Simulation summary

We ran r2SCAN meta-GGA on the (010) surface of PbZrO3 in Cm (ending in Pb2O2 over O and, on the other side, ending in O over O and 2 Zr) and found that its average surface energy of the two slab faces is 0.78 J/m² and its mean tensile surface stress averaged over in-plane directions is 2.0 N/m. When the (001) surface of La2YSi2 in P4/mbm (ending in 2 La over YSi2 and, on the other side, ending in YSi2 over 2 La) is calculated with r2SCAN meta-GGA, the average surface energy of the two slab faces is 1.21 J/m² and the mean tensile surface stress averaged over in-plane directions is 1.7 N/m. When the (010) surface plane of Cd₃Zn₂TeSe₄ in Imm2, No. 44 (outermost layer CdSe, subsurface Zn and, on the other side, outermost layer CdTe, subsurface CdSe) is calculated with r²SCAN+rVV10, the average surface energy of the two slab faces is 0.44 J/m² and the mean tensile surface stress averaged over in-plane directions is 0.5 N/m. We ran r2SCAN meta-GGA on the (0001) surface plane of lanthanum yttrium copper silicide (LaYCu₂Si₂) in P3̄m1, No. 164 (outermost layer CuSi, subsurface Y and, on the other side, outermost layer La, subsurface CuSi) and found that its average surface energy of the two slab faces is 1.65 J/m² and its mean tensile surface stress averaged over in-plane directions is 1.8 N/m. When the (100) surface plane of CsCl-type LaZn in Pm3̄m, No. 221 (outermost layer Zn, subsurface La and, on the other side, outermost layer La, subsurface Zn) is calculated with r2SCAN meta-GGA, the average surface energy of the two slab faces is 1.10 J/m² and the mean tensile surface stress averaged over in-plane directions is 0.5 N/m. When the (001) surface of ScCuAu in I4mm (ending in Sc over Au and, on the other side, ending in Cu over Au) is calculated with r2SCAN meta-GGA, the average surface energy of the two slab faces is 1.77 J/m² and the mean tensile surface stress averaged over in-plane directions is 0.5 N/m. When the (001) surface of LuPd2Si2 in I4/mmm (ending in Lu over Si and, on the other side, ending in Si over 2 Pd) is calculated with r2SCAN meta-GGA, the average surface energy of the two slab faces is 1.80 J/m² and the mean tensile surface stress averaged over in-plane directions is 0.1 N/m. We ran r2SCAN meta-GGA on the (111) surface plane of half-Heusler TiPtSn (outermost layer Sn, subsurface Pt and, on the other side, outermost layer Ti, subsurface Pt) and found that its average surface energy of the two slab faces is 1.63 J/m², its energy of the lowest unoccupied surface state below the CBM is 0.44 eV and its mean tensile surface stress averaged over in-plane directions is 0.1 N/m. We ran r²SCAN+rVV10 on the (110) surface of AsTeS2 in P1 (ending in half a plane of S over S and S and, on the other side, ending in half a plane of S over Te) and found that its average surface energy of the two slab faces is 0.27 J/m² and its mean tensile surface stress averaged over in-plane directions is 0.1 N/m. We ran r2SCAN meta-GGA on the (01-12) surface of Ba7CaIr2O12 in R32 (ending in O over Ba3Ca and, on the other side, ending in O over O, O and 2 Ba) and found that its average surface energy of the two slab faces is 1.08 J/m² and its mean tensile surface stress averaged over in-plane directions is 0.4 N/m. We ran r2SCAN meta-GGA on the (101) surface plane of lanthanum aluminum germanide in I4₁md, No. 109 (outermost layer La, subsurface Al and, on the other side, outermost layer La, subsurface Ge) and found that its average surface energy of the two slab faces is 1.11 J/m² and its mean tensile surface stress averaged over in-plane directions is 0.8 N/m. When the (101̄2) surface plane of erbium copper germanide (ErCuGe) in P6₃mc, No. 186 (outermost layer Cu, subsurface Ge and 2 Er and, on the other side, outermost layer Ge, subsurface Cu and 2 Er) is calculated with r2SCAN meta-GGA, the average surface energy of the two slab faces is 1.40 J/m² and the mean tensile surface stress averaged over in-plane directions is 0.9 N/m.